Compound; Symmetry; System; Theory; Remark; Result
tetragonal Cr3 Si4(110) surface; I4/mmm; slab thickness = 4.3 Å; PBEsol; -; work function 4.6 eV
trigonal Cd1 Pb2 Se3(101̄0) surface; P3̄m1; slab thickness = 7.3 Å; HSE12; -; theoretical direct band gap 1.704 eV
orthorhombic Fe2 Nb1 P2 Zr1; Pmn2₁; -; r2SCAN; -; enthalpy of formation -0.9 eV atom⁻¹
orthorhombic Cs1 I5 Tl4(001) surface; Immm; slab thickness = 12.5 Å; GAM; -; ionisation energy 5.1 eV
monoclinic Nb2 Ta9(100) surface; C2/m; slab thickness = 7.7 Å; HSE06; -; electronic density of states near the Fermi level (within about 0.2 eV) 0.876 states/eV per atom
monoclinic La1 Na2 S2 Sb1 Te2; P2/m; -; r²SCAN+D3(BJ)-ATM; doubtful; electron band mass 0.24 m₀
In3GaAl4Sb8; Pm; neutral Sb vacancy (site 1 of 8), 32-atom cell, from the pure elements; r2SCAN; -; ΔEf 2.5 eV
trigonal C1 O2 Zr6(101̄0) surface; P3̄1m; slab thickness = 14.6 Å; PBEsol; -; surface energy per unit area 1.7 J m⁻²
SrZnAsF; P4/nmm; (100) surface, 8.1 Å film; LDA; -; theoretical electronic band gap 0.9 eV
hexagonal Al3 Ge2 Mg3 Pd1; P6̄2m; -; TPSS; -; electronic density of states near the Fermi level (within about 0.4 eV) 0.237 states/eV per atom
tetragonal As2 Nb1 Si2 Zr1; P4mm; Hf at the Zr position, site fraction 1/4; r2SCAN; -; electronic density of states near the Fermi level (within about 0.4 eV) 0.263 states/eV per atom
rhombohedral Al3 Mo2 V2; R3̄m; neutral vanadium-site vacancy, calculated in a cell of 28 atoms; HSE06; -; electronic density of states near the Fermi level (within about 0.4 eV) 0.384 states/eV per atom